Compound  Symmetry  System  Functional  Remark  Electron affinity χ [eV]
Cs2CaClI3  No. 71  (0 1 0) surface, 6.0 Å film  r²SCAN+D3(BJ)  -  1.24
MgLu2TiO6  No. 14  (0 1 0) surface, 8.3 Å film  HSE03  -  2.41
LiYPo2  No. 166  (11-20) surface, 13.1 Å film  DFT (PBEsol)  -  3.70
CsRbCaCl4  No. 107  (1 0 0) surface, 13.3 Å film  vdW-DF-C09  -  1.01
KGdTe2  R-3m  (11-20) surface, 8.9 Å film  DFT (PBEsol)  -  3.70
ordered In0.2Ga0.8P0.2As0.8  No. 160  (11-20) surface, 4.0 Å film  r2SCAN meta-GGA  -  3.60
ordered InCl0.6I0.4  No. 12  (0 1 0) surface, 9.5 Å film  EV93  -  2.23
Bi5SbS2Te7  Cm  sheet, 2 layers  vdW-DF2  -  4.81
ordered GaSe0.5S0.5  No. 160  2D sheet, 2 layers  HSE06@PBE  doubtful  3.33
Ag2SnTiS4  No. 31  (0 1 0) surface, 13.1 Å film  r²SCAN+D3(BJ)  -  4.40
ordered AlP0.8As0.2  No. 8  (0 1 0) surface, 7.8 Å film  HSE06 hybrid DFT  -  4.15
Ag2SiSe3  No. 36  (1 0 0) surface, 6.0 Å film  revTPSS  -  3.78
Pb4SnSe4Te  Cm  (010) surface, 8.7 Å film  LAK  -  3.37
Ag2SiS3  Cmc21  (100) surface, 17.1 Å film  r2SCAN meta-GGA  -  3.89
ordered In0.8Ga0.2P0.8Sb0.2  No. 44  (0 1 0) surface, 4.2 Å film  HSE06 hybrid DFT  -  3.70
GeSe  -  Al_Ge in a sheet, 3.7% Al  DFT-LDA  doubtful  3.86
ThNAt  No. 129  2D sheet, 1 layer  r²SCAN+rVV10  -  2.82
BeCdSe2  No. 33  (1 0 0) surface, 13.5 Å film  TASK  -  2.82
AcSCl  No. 216  (1 1 0) surface, 17.2 Å film  r2SCAN meta-GGA  -  1.56
LiAlP2S6  -  sheet  r2SCAN meta-GGA  -  3.46
ordered Mg0.4Zn0.6S0.2Se0.8  No. 160  (11-20) surface, 4.0 Å film  HISS  -  3.07
GeP  P-3m1  sheet, 3 layers  TASK  -  4.28
SrSeO4  No. 88  (0 0 1) surface, 6.1 Å film  DFT-LDA  -  3.58
ordered Hf0.25Zr0.25Ti0.5Se2  -  2D sheet  SCAN  -  5.40
RbIn4I5  -  (100) film, about 11 Å thick ({310} on the underlying cubic axes), with Au for the outermost In  DFT (PBEsol)  -  3.32
ordered Hf0.2Zr0.8Se2  No. 12  2D sheet, 2 layers  SCAN+rVV10  -  5.18
Si2CGe  No. 42  (1 0 0) surface, 7.0 Å film  r2SCAN meta-GGA  -  4.29
Y2Te3  No. 70  (1 0 0) surface, 8.6 Å film  AM05  -  3.88
ordered Cd0.2Hg0.4Zn0.4Se  No. 44  (1 0 0) surface, 6.2 Å film  SG4  -  4.19
Al2CO  No. 122  (1 1 0) surface, 7.8 Å film  HSEsol  -  3.50
Cd6S5Te  C2  (100) surface, 6.3 Å film  HSE06@PBE  -  3.85
GeI2  P63mc  sheet, 2 layers  rev-vdW-DF2  -  3.67